We ran r2SCAN on a Ga atom (bonded to 5 O; 3.11 Å from the defect) at an O vacancy (charge +2; the missing O was bonded to 3 In and 1 Zn; nearest metals In at 2.2 Å, In at 2.3 Å, In at 2.6 Å, Zn at 2.7 Å and Ga at 3.1 Å) in a-InGaZnO$_{4}$ obtained at a quenching rate of 3 K ps⁻¹ (remark: not checked against measurements; a learned potential made the glass; without the cell's charged background, about 0.2 eV higher per unit of positive charge; with the core hole its sign may differ) and found that its ΔE$_{B}$(Ga 1s, initial state) with respect to the pristine-film Ga average is 0.19 eV and its initial-state contribution to the Ga 1s binding energy shift, referenced to the same atom with no defect present is 0.18 eV.
When a Ga atom (bonded to 4 O; 3.57 Å from the defect) at interstitial H (charge +1; as a hydroxyl; nearest metals Ga at 2.3 Å, Zn at 2.4 Å, Zn at 2.7 Å, Zn at 2.7 Å and Ga at 3.2 Å) in a-In–Ga–Zn–O with cation ratio In:Ga:Zn = 1:3:2 is calculated with r2SCAN (remark: not checked against measurements; a learned potential made the glass; without the cell's charged background, about 0.2 eV higher per unit of positive charge; with the core hole its sign may differ), the ΔE$_{B}$(Ga 1s, initial state) with respect to the pristine-film Ga average is 0.21 eV and the initial-state contribution to the Ga 1s binding energy shift, referenced to the same atom with no defect present is 0.08 eV.
We ran r2SCAN on a Ga atom (neighbours O at 1.82, 1.84, 1.89 and 2.02 Å; nearest metal Ga at 2.77 Å; 2.45 Å from the defect) at an O vacancy (charge +2; the missing O was bonded to 3 Ga; nearest metals Ga at 2.4 Å, Ga at 2.4 Å, Ga at 3.0 Å, Ga at 3.2 Å and Ga at 3.5 Å) in non-crystalline Ga$_{2}$O$_{3}$ (remark: not checked against measurements; a learned potential made the glass; includes a lasting rearrangement of the glass; without the cell's charged background, about 0.2 eV higher per unit of positive charge; with the core hole its sign may differ) and found that its ΔE$_{B}$(Ga 1s, initial state) with respect to the pristine-film Ga average is 0.80 eV and its initial-state contribution to the Ga 1s binding energy shift, referenced to the same atom with no defect present is 0.78 eV.
When a Ga atom (bonded to 5 O; to 6 O without the defect; 2.30 Å from the defect) at an O vacancy (charge 0; the missing O was bonded to 3 Ga; nearest metals Ga at 1.4 Å, Ga at 1.5 Å, Ga at 2.3 Å, Ga at 2.7 Å and Ga at 3.4 Å) in amorphous indium-gallium oxide (1:5 In:Ga) is calculated with r2SCAN (remark: not checked against measurements; a learned potential made the glass; includes a lasting rearrangement of the glass; with the core hole its sign may differ), the ΔE$_{B}$(Ga 1s, initial state) with respect to the pristine-film Ga average is -0.11 eV and the initial-state contribution to the Ga 1s binding energy shift, referenced to the same atom with no defect present is 0.28 eV.